Computed values

Crystal & Case & Method & Remark & ¹⁷O quadrupolar coupling constant C_Q [MHz] \\
\hline
a-InGaZnO4 model prepared by cooling at 270 K/ps & O atom (bonded to 2 Ga at 1.82 to 1.85 Å), pristine structure from quench run 6 & LAK on r2SCAN geometries & such values missed their lab check; a learned potential made the glass; the sign means little, as η is near 1 & -4.36 \\